First-principles data

* Ta on CdS(0001): r²SCAN with HSE06 band edges (remark: this method failed a lab check: a barrier's change between two contacts on one III–V crystal; this method failed a lab check: a barrier's change between two nitrides or other such compounds on Si or Ge) electron barrier 0.0201 eV, hole barrier 2.14 eV
* ML PtTe₂ contacted by WSi₂(110): r²SCAN+rVV10 with HSE06 band edges (remark: this method failed a lab check: a barrier's change between two contacts, against spectra) electron barrier 0.810 eV, hole barrier -0.159 eV
* bcc Ta(110) contact on rhombohedral GeTe(11-20): r²SCAN+rVV10 with HSE06 band edges (remark: this method failed a lab check: a barrier's change between two metals on one substrate) electron barrier 0.703 eV
* hexagonal Ti(10-10) contact on zircon-type CaCrO₄(100): r²SCAN+rVV10 with HSE06 band edges (remark: this method failed a lab check: a barrier's change between two metals on one substrate) electron barrier 0.139 eV, hole barrier 3.42 eV
* Rh(001) deposited on WO₃(−101) (monoclinic tungsten trioxide structure): r²SCAN+rVV10 with HSE06 band edges electron barrier 0.0736 eV
* MAX-phase Ti₂AlN(10-10) contact on hexagonal ZnO(10-10): r²SCAN+rVV10 with HSE06 band edges (remark: this method failed a lab check: a barrier's change between two metals on one substrate) electron barrier -0.119 eV, hole barrier 2.64 eV
* hexagonal Ta₂GaC(0001) contact on hexagonal BN(0001): r²SCAN+rVV10 with HSE06 band edges (remark: this method failed a lab check: a barrier's change between two metals on one substrate) electron barrier 2.47 eV, hole barrier 3.05 eV
* ScSi–Si(111) interface: r²SCAN with HSE06 band edges electron barrier 0.400 eV, hole barrier 0.719 eV
* tetragonal MnPd(001) contact on cubic CaS(100): r²SCAN+rVV10 with HSE06 band edges (remark: this method failed a lab check: a barrier's change between two metals on one substrate) electron barrier 1.14 eV, hole barrier 2.26 eV
* bcc Cs(110) contact on cubic BP(110): r²SCAN+rVV10 with HSE06 band edges (remark: this method failed a lab check: a barrier's change between two metals on one substrate) electron barrier 0.618 eV, hole barrier 1.33 eV
* orthorhombic Pd₃S(001) contact on cubic BaZrO₃(110): r²SCAN+rVV10 with HSE06 band edges (remark: this method failed a lab check: a barrier's change between two metals on one substrate) electron barrier 1.65 eV, hole barrier 3.03 eV
* Fm-3m Al(100) on R-3m CuGaO2(01-12): r²SCAN+rVV10 with HSE06 band edges (remark: this method failed a lab check: a barrier's change between two metals on one substrate) electron barrier 0.608 eV, hole barrier 1.83 eV